formula & symmetry & case & method & remark & result \\
\hline
spinel Y$_2$ZnSe$_4$ & - & point defect $\mathrm{Zn_{Se}}$ & DD-RSH-CAM & - & (+2/+1) level relative to the valence band maximum 1.37 eV; (+2/+1) level's depth below the conduction band minimum 0.06 eV; (+1/0) level relative to the valence band maximum 1.42 eV; (+1/0) level's depth below the conduction band minimum 0.01 eV \\
Ca$_3$BN$_3$(110) surface & P4/mmm & Ca$_3$BN$_3$ termination above Ca$_3$BN$_3$ & r²SCAN & - & E$_{surf}$ 0.69 J m⁻² \\
SrCu$_2$Si(0001) surface & R$\bar{3}$m & a half layer of Sr termination above Cu & r²SCAN & - & E$_{surf}$ 0.91 J m⁻² \\
rhombohedral DyOF & - & point defect $\mathrm{N_{O}}$ & DD-RSH-CAM & further charges may be stable; 4f levels left out & (+3/+2) level relative to the valence band maximum 2.85 eV; (+3/+2) level's depth below the conduction band minimum 5.64 eV; (+2/0) level relative to the valence band maximum 3.50 eV; (+2/0) level's depth below the conduction band minimum 5.00 eV; (0/−1) level relative to the valence band maximum 3.76 eV; (0/−1) level's depth below the conduction band minimum 4.73 eV \\
Sr$_2$ZnO$_3$ & Pnma & point defect $\mathrm{Va_{Sr}}$, crystallographic site 4c, frac. coords. [0.22, 0.25, 0.95] & r2SCAN with HSE06 band edges & - & (+2/+1) level relative to the valence band maximum 0.31 eV; (+2/+1) level's depth below the conduction band minimum 3.99 eV; (−1/−2) level relative to the valence band maximum 1.23 eV; (−1/−2) level's depth below the conduction band minimum 3.07 eV \\
PbAl2O4 & Ama2 & (100) surface, ending in PbO over AlO, from the bulk band edges & HSE06 & - & ionisation energy 7.07 eV \\
CuScS$_2$ & P3m1 & - & r²SCAN & - & ΔE$_f$ -1.49 eV/atom \\
Cu2CdSnTe4 & I-42m & neutral Cu vacancy, Cu-rich & r2SCAN+rVV10 & - & energy of formation with atoms fixed at their unrelaxed positions 0.35 eV \\
HfZrO$_4$ & Pc & $\mathrm{Al_{Zr}}$–$\mathrm{Ga_{Hf}}$, modeled as an ordered alloy & r²SCAN & - & metastable (−1/−2) level relative to the valence band maximum 0.40 eV \\
Co3Sn2 & Pnma & (101) surface, ending in Sn over Co2Sn & r²SCAN & - & shift of the outer Sn atoms toward the vacuum, relative to the slab midplane 0.03 Å \\
CuGa$_3$As$_2$Te$_2$ & P$\bar{4}$m2 & point defect $\mathrm{As_{Te}}$ & r2SCAN+rVV10 with HSE06 band edges & - & (0/−1) level relative to the valence band maximum 0.04 eV; (0/−1) level's depth below the conduction band minimum 0.90 eV \\
rock-salt GdTe(110) surface & - & GdTe termination above GdTe & r2SCAN+rVV10 & - & vacuum work function 2.99 eV \\